[DFT (PBE)] ZrMo2O8 (C2/c), [100] axis strained by +2%, remaining dimensions unchanged: strain-induced change in total energy = 2.389 meV per atom, uniaxial stress σ (positive in tension) = 3.206 GPa
[PW91] Fe3Co4Pt (Cmmm): net magnetic moment μ = 1.9 μB/atom
[DFT-LDA] Mo: single-crystal elastic constant C44 = 108.1 GPa, νH = 0.313, polycrystalline longitudinal elastic wave velocity vl = 6.707 km s⁻¹, vt (polycrystal) = 3.500 km s⁻¹, θD from elastic constants = 471.7 K [experimental value: C44 = 109.2 GPa (bcc, 298 K), Poisson's ratio = 0.293 (fiber), longitudinal speed of sound = 6.29 km/s (293 K), transverse speed of sound = 3350 m/s (bcc), Debye temperature = 380 K (bcc, 298 K)]
[r2SCAN meta-GGA] Cd2SSe (Cm), Cm order with 50% unlike pairs: energy per atom referenced to the Cm-ordered phase with 44% unlike pairs = -1.042 meV per atom